Relaxed structures from a DFT study of Au on Ga's site at the Ga core of the perfect 60° dislocation in GaAs (F-43m)

They can include metastable forms and reference structures, such as a clean host or a free molecule. Learned potentials proposed many of the starting structures, and made any amorphous part.

The defect in the dipole's cell (As288AuGa287, charge -1, net moment 1 μB), relaxed in r2SCAN:
576
Lattice="18.9511 -19.7375 -0.8986 22.6495 19.7375 0.508 0 0 16.0337" pbc="T T T"
As 23.012 -3.714 0.001
Ga 18.336 -2.884 -0.007
Ga 25.319 -2.874 -0.003
Ga 23.179 -6.176 0.136
As 16.1 -3.759 0.086
As 20.645 -16.861 0.218
Ga 23.024 -16.027 0.212
As 23.189 -13.56 0.24
As 25.608 -10.275 0.228
Ga 20.924 -9.458 0.225
As 20.872 -6.997 0.162
As 27.959 -6.92 0.198
Ga 16.266 -6.201 0.227
As 30.341 -3.435 0.16
Ga 16.092 -16.05 0.292
As 16.265 -13.593 0.343
Ga 25.553 -12.766 0.251
Ga 18.57 -12.749 0.276
As 18.62 -10.292 0.273
Ga 27.954 -9.436 0.264
Ga 30.301 -5.982 0.258
Ga 14.065 -9.492 0.397
As 14.011 -7.067 0.398
Ga 11.647 -3.02 0.422
As 11.141 -0.645 0.388
As 11.782 -10.304 0.527
Ga 32.881 -2.695 0.482
Ga 9.476 -6.372 0.63
As 7.164 -7.053 0.736
As 40.444 -0.441 0.661
As 9.473 -3.989 0.751
Ga 35.787 0.432 0.752
Ga 5.17 -2.858 0.884
As 33.344 -0.286 0.896
As 36.426 2.851 0.879
Ga 1.206 0.44 1.048
Ga 34.435 7.022 0.984
As 5.709 -0.441 1.08
Ga 8.134 0.329 1.072
As 8.822 2.743 1.141
Ga 32.154 3.882 1.073
As 32.136 6.299 1.102
As 29.873 3.158 1.163
As 11.316 6.003 1.246
Ga 27.555 7.085 1.246
Ga 29.815 10.276 1.178
Ga 11.358 3.451 1.263
Ga 13.652 6.926 1.32
As 13.658 9.447 1.268
As 27.518 9.504 1.263
Ga 16.004 10.274 1.345
Ga 25.331 13.59 1.348
Ga 25.457 3.731 1.417
As 18.406 6.151 1.402
As 25.313 6.181 1.351
Ga 20.714 6.98 1.4
As 20.67 9.442 1.375
Ga 22.975 10.28 1.353
As 23.028 12.737 1.385
As 16.067 12.76 1.352
Ga 18.428 13.558 1.396
As 25.503 16.042 1.428
As 14.446 -0.546 1.543
As 16.253 2.834 1.455
As 23.213 2.86 1.494
Ga 18.557 3.684 1.483
As 18.629 16.019 1.456
Ga 21.001 16.86 1.469
As 21.356 -0.443 1.73
As 28.169 -0.4 1.676
Ga 16.676 0.384 1.66
Ga 23.612 0.417 1.704
Ga 30.117 0.905 1.946
As 19.518 -3.72 2.019
As 26.602 -3.662 2.048
Ga 21.794 -2.884 1.975
Ga 14.934 -2.931 2.073
Ga 28.953 -2.77 2.086
Ga 19.533 -16.025 2.23
Ga 22.038 -12.736 2.245
As 22.092 -10.271 2.231
Ga 24.422 -9.455 2.222
As 17.419 -7.02 2.231
As 24.387 -6.981 2.156
Ga 19.697 -6.176 2.158
Ga 26.714 -6.137 2.178
As 17.202 -16.884 2.272
As 19.709 -13.567 2.271
As 29.121 -10.314 2.288
Ga 17.479 -9.468 2.283
As 31.48 -6.879 2.295
Ga 15.168 -12.748 2.363
As 15.194 -10.308 2.387
Ga 12.872 -6.268 2.419
Ga 33.859 -6.111 2.449
As 12.752 -3.854 2.405
As 34.033 -3.629 2.482
Ga 10.639 -9.525 2.551
As 10.615 -7.125 2.607
Ga 36.466 -2.859 2.569
As 37.01 -0.434 2.664
Ga 39.372 0.417 2.667
Ga 6.075 -6.21 2.764
Ga 8.461 -3.097 2.798
As 6.159 -3.778 2.863
Ga 35.395 3.749 2.904
As 35.524 6.189 2.97
As 9.049 -0.729 3.099
As 2.27 -0.413 3.054
Ga 4.648 0.435 3.083
Au 32.129 0.444 3.119
As 5.204 2.863 3.113
As 33.125 2.991 3.083
Ga 7.652 3.621 3.14
Ga 30.994 7.105 3.109
Ga 28.779 3.934 3.22
As 7.76 6.113 3.162
As 28.704 6.336 3.233
Ga 10.14 6.894 3.23
As 30.967 9.511 3.158
Ga 12.49 10.329 3.25
As 12.668 2.705 3.305
As 14.879 6.123 3.348
As 24.114 9.454 3.35
Ga 26.394 10.306 3.288
As 26.425 12.743 3.336
Ga 13.146 0.233 3.425
As 26.619 2.899 3.412
Ga 14.989 3.636 3.417
As 21.885 6.157 3.408
Ga 17.208 6.967 3.393
Ga 24.166 7.003 3.36
As 17.181 9.445 3.359
Ga 19.511 10.265 3.38
As 19.573 12.731 3.401
Ga 21.902 13.565 3.4
Ga 24.432 16.891 3.447
As 19.767 2.857 3.512
Ga 22.045 3.699 3.485
As 22.098 16.023 3.467
As 17.9 -0.446 3.712
As 24.806 -0.432 3.748
Ga 20.162 0.409 3.7
Ga 27.042 0.458 3.696
As 23.016 -3.709 4.009
Ga 18.339 -2.881 4.002
Ga 25.321 -2.864 4.005
Ga 23.182 -6.171 4.143
As 16.103 -3.755 4.095
As 20.644 -16.86 4.228
Ga 23.023 -16.026 4.222
As 23.19 -13.559 4.249
As 25.61 -10.272 4.237
Ga 20.928 -9.452 4.233
As 20.875 -6.993 4.17
As 27.967 -6.911 4.204
Ga 16.27 -6.195 4.236
As 30.365 -3.412 4.162
Ga 16.129 -16.031 4.294
Ga 25.555 -12.763 4.26
Ga 18.582 -12.74 4.283
As 18.625 -10.285 4.282
Ga 27.957 -9.429 4.272
Ga 30.31 -5.963 4.265
As 16.282 -13.579 4.35
Ga 14.072 -9.481 4.406
As 14.015 -7.058 4.406
Ga 11.646 -3.019 4.43
As 11.139 -0.644 4.396
As 11.788 -10.284 4.535
Ga 32.934 -2.676 4.469
Ga 9.476 -6.372 4.639
As 7.163 -7.052 4.744
As 40.425 -0.432 4.683
Ga 36.041 0.445 4.702
As 9.472 -3.988 4.76
Ga 5.17 -2.858 4.893
As 33.731 -0.32 4.868
As 36.482 2.88 4.869
Ga 34.444 7.047 4.99
As 5.709 -0.441 5.089
Ga 8.134 0.33 5.081
Ga 1.194 0.441 5.065
As 8.822 2.743 5.149
Ga 32.13 3.995 5.059
As 32.131 6.383 5.101
Ga 30.571 0.78 5.231
As 29.901 3.134 5.181
Ga 29.816 10.276 5.186
Ga 11.357 3.452 5.271
As 11.316 6.005 5.255
Ga 13.652 6.928 5.329
Ga 27.565 7.079 5.265
As 13.658 9.45 5.276
As 27.521 9.499 5.279
Ga 25.462 3.733 5.401
As 18.406 6.152 5.41
As 25.317 6.183 5.358
Ga 20.714 6.981 5.407
As 20.671 9.443 5.384
Ga 16.003 10.278 5.353
Ga 22.976 10.28 5.362
As 23.029 12.737 5.394
As 16.064 12.767 5.362
Ga 18.425 13.563 5.408
Ga 25.332 13.591 5.356
As 25.503 16.043 5.436
As 16.253 2.835 5.464
As 23.219 2.859 5.501
Ga 18.557 3.685 5.491
As 18.625 16.026 5.474
Ga 20.997 16.868 5.482
As 14.446 -0.545 5.551
As 21.368 -0.439 5.745
As 28.405 -0.298 5.666
Ga 16.676 0.385 5.668
Ga 23.629 0.417 5.721
As 19.523 -3.716 6.029
As 26.616 -3.641 6.048
Ga 21.799 -2.88 5.984
Ga 14.934 -2.93 6.082
Ga 28.951 -2.712 6.061
Ga 19.538 -16.023 6.244
As 22.096 -10.267 6.239
Ga 24.427 -9.447 6.23
As 17.423 -7.015 6.24
As 24.396 -6.971 6.162
Ga 19.701 -6.171 6.167
Ga 26.724 -6.12 6.18
As 17.207 -16.881 6.286
As 19.712 -13.564 6.28
Ga 22.041 -12.733 6.255
As 29.121 -10.313 6.296
Ga 17.484 -9.461 6.291
As 31.479 -6.877 6.302
Ga 15.177 -12.734 6.367
As 15.201 -10.298 6.394
Ga 12.872 -6.266 6.428
As 12.752 -3.852 6.413
Ga 33.855 -6.105 6.46
As 34.021 -3.616 6.513
Ga 10.639 -9.522 6.562
As 10.615 -7.123 6.616
Ga 36.458 -2.851 6.587
As 37.013 -0.429 6.736
Ga 39.376 0.42 6.719
Ga 6.075 -6.21 6.773
Ga 8.461 -3.097 6.806
Ga 32.508 0.681 6.754
As 6.159 -3.778 6.872
Ga 35.437 3.774 6.887
As 33.155 3.051 7.014
As 35.539 6.202 6.968
As 9.047 -0.729 7.108
As 2.271 -0.413 7.064
Ga 4.648 0.435 7.092
As 5.204 2.863 7.122
Ga 7.652 3.621 7.149
Ga 30.987 7.118 7.127
Ga 28.778 3.88 7.187
As 7.761 6.113 7.17
As 28.716 6.298 7.248
Ga 10.14 6.895 7.238
As 30.964 9.521 7.173
As 12.667 2.706 7.313
Ga 12.49 10.331 7.258
Ga 26.394 10.309 7.296
As 26.425 12.745 7.345
Ga 13.144 0.234 7.432
As 26.604 2.916 7.417
Ga 14.988 3.637 7.424
As 14.878 6.124 7.356
As 21.884 6.159 7.415
Ga 17.207 6.968 7.4
Ga 24.166 7.001 7.366
As 17.181 9.446 7.365
As 24.115 9.453 7.358
Ga 19.511 10.265 7.388
As 19.573 12.731 7.409
Ga 21.902 13.566 7.408
As 19.769 2.858 7.518
Ga 22.046 3.701 7.488
As 22.099 16.024 7.476
Ga 24.433 16.892 7.457
Ga 27.142 0.508 7.619
As 17.9 -0.446 7.719
As 24.891 -0.415 7.741
Ga 20.162 0.409 7.706
As 23.027 -3.7 8.016
Ga 18.339 -2.88 8.01
Ga 25.334 -2.855 8.006
Ga 23.188 -6.164 8.15
As 16.103 -3.755 8.103
As 20.648 -16.859 8.24
Ga 23.025 -16.025 8.232
As 25.61 -10.272 8.245
Ga 20.93 -9.451 8.241
As 20.88 -6.989 8.178
As 27.963 -6.912 8.21
Ga 16.27 -6.195 8.244
As 30.338 -3.42 8.163
Ga 16.114 -16.04 8.299
As 23.191 -13.558 8.258
Ga 25.555 -12.763 8.269
Ga 18.578 -12.743 8.291
As 18.626 -10.286 8.29
Ga 27.956 -9.43 8.28
Ga 30.304 -5.97 8.271
As 16.274 -13.584 8.357
Ga 14.07 -9.483 8.413
As 14.014 -7.06 8.414
Ga 11.646 -3.018 8.439
As 11.138 -0.643 8.405
As 11.787 -10.292 8.541
Ga 32.871 -2.71 8.508
Ga 9.476 -6.371 8.648
As 40.446 -0.44 8.709
Ga 35.875 0.447 8.717
As 7.163 -7.05 8.755
As 9.473 -3.988 8.768
As 33.448 -0.286 8.783
Ga 5.17 -2.859 8.903
As 36.451 2.867 8.873
Ga 32.148 3.96 9.042
Ga 34.443 7.038 8.991
As 5.707 -0.442 9.1
Ga 8.133 0.329 9.091
Ga 1.207 0.442 9.082
As 32.132 6.353 9.099
As 8.821 2.743 9.158
As 29.906 3.122 9.186
Ga 29.813 10.28 9.199
Ga 11.357 3.452 9.28
As 11.315 6.004 9.263
Ga 13.652 6.928 9.337
Ga 27.565 7.075 9.26
As 13.658 9.45 9.284
As 27.521 9.496 9.284
Ga 25.453 3.735 9.415
As 18.405 6.152 9.417
As 25.317 6.183 9.366
Ga 20.713 6.981 9.414
As 20.67 9.444 9.392
Ga 16.003 10.276 9.36
Ga 22.976 10.28 9.369
As 23.028 12.738 9.402
As 16.066 12.765 9.368
Ga 18.427 13.56 9.417
Ga 25.331 13.592 9.365
As 25.503 16.043 9.446
As 16.252 2.835 9.47
As 23.214 2.858 9.506
Ga 18.556 3.686 9.496
As 18.626 16.022 9.483
Ga 20.999 16.863 9.493
As 14.444 -0.546 9.558
As 21.384 -0.438 9.74
As 28.288 -0.358 9.731
Ga 16.673 0.385 9.674
Ga 23.651 0.418 9.7
As 19.525 -3.715 10.035
Ga 21.801 -2.879 9.988
As 26.612 -3.651 10.059
Ga 14.933 -2.931 10.089
Ga 28.962 -2.763 10.103
Ga 30.267 0.912 10.09
As 22.094 -10.269 10.247
Ga 24.425 -9.45 10.238
As 17.424 -7.015 10.247
As 24.393 -6.974 10.171
Ga 19.702 -6.171 10.174
Ga 26.721 -6.129 10.19
As 17.193 -16.885 10.291
Ga 19.529 -16.025 10.25
As 19.707 -13.566 10.289
Ga 22.037 -12.735 10.262
As 29.12 -10.314 10.304
Ga 17.483 -9.462 10.299
As 31.477 -6.88 10.309
Ga 15.177 -12.735 10.376
As 15.2 -10.298 10.402
Ga 12.871 -6.267 10.436
As 12.751 -3.854 10.421
Ga 33.855 -6.115 10.467
As 34.015 -3.633 10.513
Ga 10.64 -9.526 10.569
As 10.615 -7.126 10.624
Ga 36.448 -2.858 10.591
As 36.949 -0.425 10.713
Ga 39.337 0.418 10.706
Ga 6.076 -6.213 10.785
Ga 8.462 -3.098 10.815
As 6.161 -3.781 10.881
Ga 32.552 0.726 10.855
Ga 35.455 3.78 10.902
As 33.165 3.083 11.03
As 35.536 6.206 10.977
As 9.05 -0.73 11.116
As 2.271 -0.414 11.082
Ga 4.649 0.435 11.106
As 5.204 2.863 11.133
Ga 30.997 7.106 11.126
Ga 7.652 3.62 11.158
Ga 28.766 3.911 11.193
As 7.76 6.113 11.179
Ga 10.14 6.894 11.247
As 30.966 9.51 11.179
As 12.668 2.704 11.321
As 28.713 6.318 11.254
Ga 12.489 10.328 11.266
Ga 26.394 10.307 11.301
Ga 13.146 0.233 11.441
As 26.601 2.913 11.427
Ga 14.988 3.636 11.432
As 14.879 6.123 11.364
As 21.883 6.157 11.422
Ga 17.207 6.967 11.408
Ga 24.164 7.003 11.373
As 17.18 9.445 11.374
As 24.114 9.453 11.366
Ga 19.51 10.264 11.397
As 19.573 12.73 11.419
As 26.426 12.743 11.352
Ga 21.902 13.564 11.417
As 19.765 2.856 11.524
Ga 22.04 3.699 11.494
As 22.098 16.022 11.488
Ga 24.432 16.891 11.466
As 17.9 -0.447 11.721
Ga 20.162 0.408 11.701
Ga 27.05 0.491 11.684
As 24.825 -0.433 11.762
As 23.019 -3.708 12.024
Ga 18.338 -2.882 12.017
Ga 25.326 -2.868 12.018
As 16.102 -3.757 12.111
As 20.635 -16.861 12.248
Ga 23.018 -16.028 12.24
Ga 20.927 -9.454 12.25
As 20.876 -6.993 12.187
As 27.96 -6.918 12.221
Ga 23.183 -6.171 12.16
As 30.34 -3.434 12.191
Ga 16.112 -16.044 12.312
As 23.187 -13.56 12.266
Ga 25.552 -12.766 12.277
Ga 18.574 -12.745 12.301
As 18.623 -10.289 12.298
As 25.607 -10.275 12.253
Ga 27.954 -9.436 12.289
Ga 16.269 -6.198 12.252
Ga 30.304 -5.986 12.284
As 16.271 -13.587 12.366
Ga 14.068 -9.485 12.421
As 14.013 -7.062 12.422
Ga 11.646 -3.021 12.447
As 11.14 -0.645 12.413
Ga 32.884 -2.741 12.516
As 11.785 -10.295 12.55
Ga 9.476 -6.375 12.656
As 40.401 -0.432 12.711
Ga 35.897 0.435 12.742
As 7.165 -7.061 12.765
As 9.473 -3.991 12.777
As 33.488 -0.325 12.807
Ga 5.173 -2.859 12.91
As 36.452 2.861 12.888
Ga 34.442 7.034 13.005
As 5.716 -0.443 13.106
Ga 8.139 0.329 13.098
Ga 1.18 0.441 13.087
Ga 32.134 3.959 13.069
As 32.13 6.349 13.113
As 8.824 2.743 13.166
As 29.892 3.119 13.188
Ga 29.819 10.265 13.21
Ga 11.358 3.452 13.288
As 11.316 6.003 13.271
Ga 13.652 6.926 13.345
Ga 27.558 7.082 13.271
As 13.658 9.448 13.292
As 27.519 9.501 13.291
Ga 25.445 3.737 13.425
As 18.405 6.15 13.425
As 25.312 6.184 13.374
Ga 20.713 6.978 13.422
As 20.67 9.44 13.4
Ga 16.004 10.275 13.369
Ga 22.975 10.277 13.378
As 23.03 12.734 13.41
As 16.064 12.762 13.377
Ga 18.424 13.562 13.425
Ga 25.332 13.589 13.372
As 16.252 2.833 13.479
As 23.207 2.859 13.514
Ga 18.556 3.684 13.506
As 18.618 16.027 13.491
As 25.506 16.04 13.452
Ga 20.99 16.866 13.5
As 14.447 -0.547 13.566
As 21.35 -0.446 13.749
As 28.266 -0.361 13.744
Ga 16.677 0.383 13.681
Ga 23.603 0.416 13.716
As 19.519 -3.72 14.044
Ga 21.795 -2.885 13.998
As 26.603 -3.657 14.07
Ga 14.933 -2.933 14.097
Ga 28.949 -2.77 14.121
Ga 30.261 0.9 14.08
Ga 24.422 -9.454 14.248
As 24.389 -6.979 14.18
Ga 19.698 -6.175 14.183
Ga 26.717 -6.136 14.202
As 17.182 -16.888 14.307
Ga 19.522 -16.028 14.262
As 19.704 -13.569 14.298
Ga 22.034 -12.738 14.272
As 22.091 -10.272 14.256
As 29.119 -10.317 14.313
Ga 17.48 -9.466 14.308
As 17.42 -7.019 14.256
As 31.477 -6.886 14.322
Ga 15.172 -12.741 14.386
As 15.196 -10.304 14.41
Ga 12.871 -6.271 14.445
As 12.751 -3.856 14.43
Ga 33.856 -6.119 14.478
As 34.014 -3.639 14.531
Ga 10.638 -9.531 14.578
As 10.614 -7.131 14.634
Ga 36.442 -2.856 14.602
Ga 39.312 0.416 14.73
Ga 6.075 -6.211 14.789
Ga 8.462 -3.097 14.823
As 36.913 -0.421 14.764
As 6.16 -3.779 14.889
Ga 32.543 0.683 14.875
Ga 35.447 3.769 14.919
As 33.16 3.048 15.039
As 35.532 6.196 14.988
As 9.05 -0.73 15.125
As 2.276 -0.416 15.074
Ga 4.652 0.435 15.105
As 5.204 2.863 15.137
Ga 7.653 3.62 15.164
Ga 28.749 3.914 15.203
As 7.76 6.112 15.187
Ga 31.001 7.083 15.151
As 30.969 9.493 15.195
As 12.668 2.704 15.33
As 28.706 6.32 15.259
Ga 10.14 6.892 15.255
Ga 12.489 10.323 15.275
Ga 26.391 10.311 15.31
Ga 13.147 0.233 15.449
As 26.588 2.911 15.435
Ga 14.989 3.636 15.441
As 14.879 6.123 15.373
As 21.882 6.157 15.432
Ga 17.208 6.966 15.417
Ga 24.163 7.001 15.385
As 17.181 9.443 15.382
As 24.113 9.452 15.375
Ga 19.511 10.262 15.404
As 19.574 12.728 15.423
As 26.425 12.745 15.36
Ga 21.903 13.563 15.422
As 19.766 2.856 15.535
Ga 22.042 3.7 15.509
As 22.101 16.02 15.488
Ga 24.434 16.888 15.471
As 17.895 -0.449 15.734
Ga 20.155 0.407 15.719
Ga 26.999 0.484 15.676
As 24.784 -0.443 15.758
